DFT results

Q: What does PBEsol (partly with r2SCAN force constants) + T-matrix and Boltzmann transport give for a vacancy on Ga's site in ZnInGaO4 in R3m (ordered model, charge -3, no free-carrier scattering, 1e20 defects/cm³) (remark: the same calculation in r2SCAN missed its lab check on dopants that give free carriers; the defect's scattering is probably a little low; the real, disordered material conducts heat much less well; a lower structure may have been missed; this charge state may not be the stable one)?
A: The average inverse phonon lifetime due to defects at 0.5 THz is 0.16 ns⁻¹, the average inverse phonon lifetime due to defects at 1 THz is 2.7 ns⁻¹, the average inverse phonon lifetime due to defects at 1.5 THz is 18 ns⁻¹ and the average inverse phonon lifetime due to defects at 2 THz is 110 ns⁻¹.